Calculated properties

| Crystal | Symmetry | Case | Method | Remark | Result |
|---|---|---|---|---|---|
| In$_{3}$B$_{2}$PAs$_{4}$ | Imm2, no. 44 | - | DFT-LDA | doubtful: it includes the strain energy of another functional's geometry | formation energy 0.1 eV per atom |
| SiNH$_{6}$F | R3m, no. 160 | - | rev-vdW-DF2 | - | mean atomic volume 10 Å^3/atom |
| VWS2Se2 | P-6m2 | - | HSE06+D3(BJ) | - | calculated band gap 0.0 eV |
| CoAg2PdIn2 | P3m1 | - | GGA-PBEsol | - | mean atomic volume 16 Å^3/atom |
| La$_{2}$Hf$_{2}$O$_{5}$Se$_{2}$ | I4/mmm, no. 139 | - | B3PW91 | - | onset energy of strong light absorption (abs. coeff. 10/μm) 4.716 eV; optical reflectivity at a wavelength of 589 nm 15.17 %; refractive index at a wavelength of 589 nm 2.276; optical extinction coefficient at a wavelength of 589 nm 0.000; refractive index at a wavelength of 193 nm 2.737; optical extinction coefficient at a wavelength of 193 nm 0.916 |
| ScCu$_{3}$P$_{2}$ | P-3m1, no. 164 | - | r²SCAN | - | elastic stiffness constant C$_{33}$ 147.2 GPa; elastic stiffness constant C$_{44}$ 37.91 GPa; polycrystalline Poisson's ratio ν (Hill average) 0.376; longitudinal sound velocity v$_{l}$ (polycrystalline) 5.375 km s⁻¹; aggregate shear-wave velocity V$_{S}$ 2.400 km s⁻¹; Debye temperature Θ$_{D}$ from the average sound velocity 335.4 K |
| ordered Hg$_{0.25}$Zn$_{0.75}$Te | I-42m, no. 121 | - | GGA-PBEsol | - | m$_{h}$* (harmonic average over directions) 0.124 m0; arithmetic mean of the Voigt and Reuss shear moduli 21.12 GPa; Hill-averaged Young's modulus 55.29 GPa; elastic stiffness constant C$_{11}$ 66.02 GPa; elastic stiffness constant C$_{12}$ 39.51 GPa |
| Pb4Sn4SeTe7 | R3m | - | HSE | - | calculated minimum direct energy gap 0.646 eV |
| BaPdS$_{2}$ | Cmcm, no. 63 | (001) plane strained biaxially by -2% | r²SCAN | - | mean atomic volume 25 Å^3/atom |
| Co$_{4}$PdPt | Cm, no. 8 | FM state | r²SCAN | - | unit-cell parameter a 8.554 angstrom; b 2.630 angstrom; c-axis lattice parameter 7.281 angstrom; D$_{calc}$ 11.93 g/cm³; average nearest-neighbor distance ⟨d$_{NN}$⟩ 2.509 angstrom; cell angle beta (conventional cell) 114.1 degrees |
| MgZn$_{7}$S$_{7}$Se | P3m1, no. 156 | at the lattice parameters of CdZn$_{7}$S$_{7}$Se | GGA-PBEsol | - | onset energy of strong light absorption (abs. coeff. 10/μm) 3.396 eV; optical reflectivity at a wavelength of 589 nm 21.93 %; refractive index at a wavelength of 589 nm 2.759; optical extinction coefficient at a wavelength of 589 nm 0.079; refractive index at a wavelength of 193 nm 2.224; optical extinction coefficient at a wavelength of 193 nm 2.152 |
| Ta$_{4}$CoW$_{5}$ | P4/mmm, no. 123 | - | HSE | - | formation energy 0.0 eV per atom |